Crystal; System; Theory; Remark; Result
amorphous ZrO2 between TiN(001) electrodes with 5.2 more O per nm²; "O atom (bonded to 2 Ti at 1.90 to 2.03 Å and 1 Zr at 2.11 Å; 1.8 Å into the amorphous ZrO2 from the electrode's outer plane) in a stack"; LAK ΔSCF on r²SCAN geometries; "atoms' shifts narrowly missed their lab check; one small model of the interface; the oxide's binding energies are probably too high"; O 1s CEBE (zero at E_F, scale calibrated to one measured line) 529.50 eV
amorphous SiO2 with 4.1 OH per nm²; "O atom (in CO2; bonded to C) of reacted CO2 (inserted into a surface Si-O bond), coverage 0.69 per nm²"; PBEsol ΔSCF on r²SCAN+rVV10 geometries; "its lab check passed, but had no case like this; one small patch, and a learned potential made the glass; the surface is metastable, as it has a lower form; other products may be lower"; "O 1s XPS binding energy referred to the vacuum level of the surface before adsorption and calibrated to a single measured peak 538.38 eV; oxygen 1s core-electron binding energy shift (ΔCEBE) from the same level in the substrate 0.22 eV"
bare a-InGaZnO4; "surface O atom (bonded to Ga and In, and to Si of the adsorbate; 0.1 Å below the adsorbate-free surface's top heavy atom) beside intact adsorbed trisilylamine, θ = 0.86 nm⁻²"; PBEsol ΔSCF on r²SCAN+rVV10 geometries; "its lab check passed, but had no case like this; one small patch, and a learned potential made the glass; at best metastable, as a reacted form is lower"; "O 1s XPS binding energy referred to the vacuum level of the surface before adsorption and calibrated to a single measured peak 536.94 eV; oxygen 1s core-electron binding energy shift (ΔCEBE) from the same level in the substrate 0.85 eV"
OH-terminated amorphous HfO2 (6.7 OH nm⁻²); "surface O atom (bonded to 2 H and Hf; donating 2 H bonds to O; 1.3 Å below the adsorbate-free surface's top heavy atom) beside reacted tBuCOOH (split into C5H9O2 (on Hf) and H (on O)), θ = 0.84 nm⁻²"; r²SCAN ΔSCF on r²SCAN+rVV10 geometries; "its lab check passed, but had no case like this; one small patch, and a learned potential made the glass; other products may be lower"; "O 1s XPS binding energy referred to the vacuum level of the surface before adsorption and calibrated to a single measured peak 538.31 eV; oxygen 1s core-electron binding energy shift (ΔCEBE) from the same level in the substrate 3.96 eV; O 1s initial-state shift vs. the substrate line 2.31 eV; core-hole screening contribution to the O 1s BE shift relative to the substrate signal 1.65 eV"
bare, unpassivated (0001) surface of the α polymorph of Al2O3; "surface O atom (bonded to 3 Al, and to Hf of the adsorbate; level with the adsorbate-free surface's top heavy atom; one of 3 alike) beside reacted HfI4 (split into HfI3 (on Al and O) and I (on Al)), θ = 0.73 nm⁻²"; r²SCAN ΔSCF on r²SCAN+rVV10 geometries; "its lab check passed, but had no case like this; other products may be lower"; "O 1s XPS binding energy referred to the vacuum level of the surface before adsorption and calibrated to a single measured peak 536.73 eV; oxygen 1s core-electron binding energy shift (ΔCEBE) from the same level in the substrate 1.39 eV; O 1s initial-state shift vs. the substrate line 1.76 eV; core-hole screening contribution to the O 1s BE shift relative to the substrate signal -0.37 eV"
bare CoSi2(111), ending in a Si-Co-Si trilayer; O atom (bonded to S) of intact adsorbed SOCl2, coverage 0.91 per nm²; PBEsol ΔSCF on r²SCAN+rVV10 geometries; "its lab check passed, but had no case like this; at best metastable, as a reacted form is lower"; oxygen 1s electron binding energy below the Fermi level after calibration against a single experimental peak 530.77 eV
bare Si(100), with buckled dimers (p(2×2)); O atom (bonded to 2 Si of the surface) of reacted N2O (split into N2 (with no bond to the surface) and O (on Si)), coverage 0.85 per nm²; PBEsol ΔSCF on r²SCAN+rVV10 geometries; other products may be lower; O 1s XPS binding energy referred to the vacuum level of the surface before adsorption and calibrated to a single measured peak 536.23 eV
(110) surface of molybdenum with a 2×1 superstructure of oxygen in threefold hollows at half-monolayer coverage; "surface O atom (bonded to 3 Mo, and to Al of the adsorbate; 0.2 Å above the adsorbate-free surface's top heavy atom; one of 2 alike) beside reacted AlCl3 (split into AlCl2 (on O) and Cl (on Mo)), θ = 0.89 nm⁻²"; r²SCAN ΔSCF on r²SCAN+rVV10 geometries; "its lab check passed, but had no case like this; other products may be lower"; oxygen 1s electron binding energy below the Fermi level after calibration against a single experimental peak 530.95 eV
TiN(001)–amorphous Ta2O5–TiN(001) junction with O added at an areal density of 5.2 nm⁻²; "O atom (bonded to 2 Ta at 1.83 to 2.02 Å with an angle of 139°; 4.0 Å into the amorphous Ta2O5 from the electrode's outer plane) in a stack"; PBEsol ΔSCF on r²SCAN geometries; "atoms' shifts narrowly missed their lab check; one small model of the interface; the oxide's binding energies are probably too high"; O 1s CEBE (zero at E_F, scale calibrated to one measured line) 530.78 eV
(0001) face of ruthenium with 25% of its hcp hollows filled by oxygen in a 2×2 superstructure; "surface O atom (bonded to 3 Ru, and to Mo of the adsorbate; 0.4 Å above the adsorbate-free surface's top heavy atom) beside the adsorbed product of the step MoO2Cl2 → MoO2Cl* + Cl*, θ = 0.99 nm⁻²"; PBEsol ΔSCF on r²SCAN+rVV10 geometries; "its lab check passed, but had no case like this; the product may have lower forms"; oxygen 1s electron binding energy below the Fermi level after calibration against a single experimental peak 530.71 eV
hydroxylated MgO(111) surface with 13.1 bridging OH groups per nm²; "surface O atom (bonded to H and 3 Mg, and to Mo of the adsorbate; 0.1 Å above the adsorbate-free surface's top heavy atom; one of 2 alike) beside the adsorbed product of the step O-H* + MoO2Cl2 → O-MoO2Cl* + HCl, θ = 1.09 nm⁻²"; r²SCAN ΔSCF on r²SCAN+rVV10 geometries; "its lab check passed, but had no case like this; the product may have lower forms"; "O 1s XPS binding energy referred to the vacuum level of the surface before adsorption and calibrated to a single measured peak 534.38 eV; oxygen 1s core-electron binding energy shift (ΔCEBE) from the same level in the substrate 2.15 eV; O 1s initial-state shift vs. the substrate line 1.69 eV; core-hole screening contribution to the O 1s BE shift relative to the substrate signal 0.46 eV"
Si0.5Ge0.5(100)-(2×1), with one H on each dimer atom; "O atom (in Cl2HMoO; bonded to Mo) of reacted MoO2Cl2 (split into Cl2HMoO (with H from the slab, on Ge) and O (on Si)), coverage 0.82 per nm²"; HSE06 ΔSCF on r²SCAN+rVV10 geometries; "its lab check passed, but had no case like this; one random arrangement of the alloy; other products may be lower; less sure, as electrons probably drifted into a level that the hole pulls down"; O 1s XPS binding energy referred to the vacuum level of the surface before adsorption and calibrated to a single measured peak 536.08 eV
HfO2/SiO2/Si(001) stack with Al doping in the dielectric; mean line of the regular O atoms inside the amorphous HfO2 in a stack; HSE06 ΔSCF; "one small model of the interface; includes this model's interface dipole"; O 1s BE (vs. Si VBM, calibrated to one measured peak) 530.91 eV
hydroxylated wurtzite ZnO(0001) (5.6 bridging OH/nm²); "surface O atom (bonded to 2 H and Zn; donating an H bond to F, donating an H bond to O; 0.6 Å above the adsorbate-free surface's top heavy atom) beside reacted HF (split into F (on Zn) and H (on O)), θ = 0.92 nm⁻²"; r²SCAN ΔSCF on r²SCAN+rVV10 geometries; "its lab check passed, but had no case like this; the slab has an unscreened polarization field; the slab's own field lowers the top's lines by roughly 0.2 eV against the substrate's; other products may be lower"; "O 1s XPS binding energy referred to the vacuum level of the surface before adsorption and calibrated to a single measured peak 535.84 eV; oxygen 1s core-electron binding energy shift (ΔCEBE) from the same level in the substrate 2.56 eV; O 1s initial-state shift vs. the substrate line 0.74 eV"
clean, distorted cubic TaN(100) surface; O atom (bonded to C, and to Ta of the surface) of intact adsorbed HCOOH, θ = 0.65 nm⁻²; PBEsol ΔSCF on r²SCAN+rVV10 geometries; "its lab check passed, but had no case like this; the thin slab distorts; the surface is metastable, as it has a lower form; the slab is probably too thin, so it may be 0.4 eV off; at best metastable, as a reacted form is lower"; oxygen 1s electron binding energy below the Fermi level after calibration against a single experimental peak 531.81 eV
clean (111) surface of copper; "O atom (in MoO2; bonded to Mo) of the adsorbed product of the step MoO2Cl* → MoO2* + Cl* (earlier: MoO2Cl2 dissociates at its bond to Cl), θ = 1.14 nm⁻²"; r²SCAN ΔSCF on r²SCAN+rVV10 geometries; "its lab check passed, but had no case like this; the product may have lower forms"; oxygen 1s electron binding energy below the Fermi level after calibration against a single experimental peak 529.12 eV